Simulation summary

According to r²SCAN-L, In2NV6 (Fm-3m) has a formation energy of -0.23 eV/atom. According to PET-OMAD-S (machine-learned potential), AgBaGePdSn (Imm2) has a formation energy of -0.52 eV/atom. At the DFT (LDA) level, CIn2O (R-3m) shows a formation energy of -0.07 eV/atom. At the WC level, TlHgRhI6 (P312) shows a formation energy of -0.49 eV/atom. At the DFT (r2SCAN) level, ordered Sc0.5In0.5N (Cmmm) shows a formation energy of -1.03 eV/atom. At the DFT (r2SCAN) level, LiYRhAs (F-43m) shows a formation energy of -0.88 eV/atom. At the AM05 level, CoGa3Ni2 (P4/mmm) shows a formation energy of -0.42 eV/atom. At the r²SCAN+rVV10 level, α-BaO8P2Zr (C2/m) (remark: doubtful: it includes the strain energy of another functional's geometry) shows a formation energy of -3.17 eV/atom. At the MS-B86bl level, FeB2 (Pmmn) shows a formation energy of -0.19 eV/atom. According to hybrid DFT (HSE06), TiPtCuZn (I-4m2) (remark: doubtful: it includes the strain energy of another functional's geometry) has a formation energy of -0.58 eV/atom. According to DFT-PBEsol, Cr3V2 (I4/mmm) has a formation energy of -0.09 eV/atom. According to PET-OMat-S (machine-learned potential), MgNi (P4/mmm) has a formation energy of -0.15 eV/atom. According to DFT-PBEsol, Hg2Zn5STe6 (R3m) has a formation energy of -0.33 eV/atom. At the rSCAN level, F6ScV (Fm-3m) (remark: doubtful: it includes the strain energy of another functional's geometry) shows a formation energy of -3.72 eV/atom. According to DFT (LDA), Ag5Ti (P4/mmm) (remark: doubtful: it includes the strain energy of another functional's geometry) has a formation energy of 0.05 eV/atom. According to DFT (r2SCAN), AuPdTi (I4mm) has a formation energy of -0.63 eV/atom. At the SOGGA level, NbAsP (C2/m) shows a formation energy of -0.70 eV/atom. At the DFT (LDA) level, AsGeMgP (R3m) (remark: doubtful: it includes the strain energy of another functional's geometry) shows a formation energy of -0.19 eV/atom. According to LAK, Cd2Pb2SSe3 (P3m1) has a formation energy of -0.69 eV/atom. At the hybrid DFT (HSE06) level, TaCoAl (Imma) shows a formation energy of -0.19 eV/atom. According to hybrid DFT (HSE06), AsCdSbSn (R3m) (remark: doubtful: it includes the strain energy of another functional's geometry) has a formation energy of -0.13 eV/atom. According to DFT (r2SCAN), ZrTi2Pd (P4/mmm) has a formation energy of -0.29 eV/atom. At the DFT-PBEsol level, Ag2Au2BaCa (P-3m1) shows a formation energy of -0.50 eV/atom. According to DFT (r2SCAN), Cu2MgSi2Sr (P-3m1) has a formation energy of -0.31 eV/atom.